DFT results

When ordered AlP<sub>0.5</sub>Sb<sub>0.5</sub> in Pmn2<sub>1</sub> is calculated with DFT (PBEsol), the hole mass (harmonic mean over directions) is 0.263 m_e, the shear modulus (Hill average) is 33.81 GPa, the Young's modulus (Hill average) is 86.73 GPa, the Poisson's ratio (Hill average) is 0.283, the Vickers hardness (empirical estimate) is 5.105 GPa and the longitudinal speed of sound in a polycrystal is 5.639 km/s.